Calculated properties

At the HSEsol level, KLi2LuSb2(11-20) surface (P-3m1) (film thickness 4.6 Å) shows an ionization energy of 4.01 eV.
According to HSE, the (010) surface of Si2GeSn (Fmm2) (4.8 Å film, hydrogen-capped) has an ionization energy of 5.19 eV.
At the SOGGA level, the (110) surface of ScNbCo2Sb2 (Pmn21) (11.3 Å film) shows an ionization energy of 3.91 eV.
At the r2SCAN+D3(BJ) level, ZnSe(101) surface (P4_2/mnm) (film thickness 10.4 Å) shows an ionization energy of 6.04 eV. As measured, ZnSe (F-43m) has an ionisation energy of 6.7 eV (approximate).
At the GGA-PBEsol level, Ag2HgSnS3Te(010) surface (Cm) (film thickness 16.3 Å) shows an ionization energy of 5.75 eV.
According to HSE12, the (100) surface of YCuO3 (Pnma) (12.4 Å film) has an ionization energy of 7.09 eV.
At the r²SCAN level, K2CdGeSe4(100) surface (I-4) (film thickness 7.5 Å) shows an ionization energy of 5.59 eV.
According to HSE12s+SOC, a (001) film of Lu2ZrO5 (thickness ≈ 11 Å, indices referred to the ordered cell, La substituted for the outermost Lu) has an ionization energy of 3.96 eV.
According to r²SCAN, ordered Mg0.5Cd0.5S(11-20) surface (R3m) (film thickness 10.2 Å) has an ionization energy of 6.31 eV.
According to r2SCAN+D3(BJ)-ATM, Ba4SbTe2Cl(100) surface (I4/mmm) (film thickness 10.3 Å) has an ionization energy of 3.21 eV.
At the MS-PBEl level, ordered GeS0.4Se0.2Te0.4(010) surface (Cm) (film thickness 4.0 Å) shows an ionization energy of 4.99 eV.
According to GGA-PBEsol, the (001) surface of Sn2Se3 (Pnma) (14.3 Å film) has an ionization energy of 4.95 eV.
According to r2SCAN+D3(BJ), a sheet of ordered MgBr0.5I1.5 (Pm) (2L) has an ionization energy of 6.65 eV.
At the r2SCAN+D3(BJ) level, KMgSbCl6(11-20) surface (P312) (film thickness 6.7 Å) shows an ionization energy of 7.52 eV.
According to MGGAC, a (100) film of BaYb2NiO5 (thickness ≈ 7 Å, Pt substituted for the outermost Ni) (remark: doubtful; 4f levels left out) has an ionization energy of 2.62 eV.
At the r2SCAN+rVV10 level, a sheet of H3OBr (R3m) (2L) (remark: doubtful) shows an ionization energy of 7.97 eV.